We ran PET-OMat-S (machine-learned potential) on W<sub>4</sub>N<sub>3</sub> (I4/mmm) (remark: without LO-TO splitting) and found that its highest zone-center phonon is 600 cm-1.
We ran RPBE on InScO<sub>3</sub> (R3c) (remark: without LO-TO splitting) and found that its highest zone-center phonon is 589 cm-1.
When a two-dimensional crystal of MoWS<sub>4</sub> (biaxially strained in plane by +2%) is calculated with PET-OMAD-S (machine-learned potential) (remark: without LO-TO splitting), the highest zone-center phonon is 441 cm-1.
We ran MACE-MPA-0+D3(BJ) (machine-learned potential) on half-Heusler BiNiLu (under biaxial strain of -1% in the (001) plane) (remark: without LO-TO splitting) and found that its highest zone-center phonon is 174 cm-1.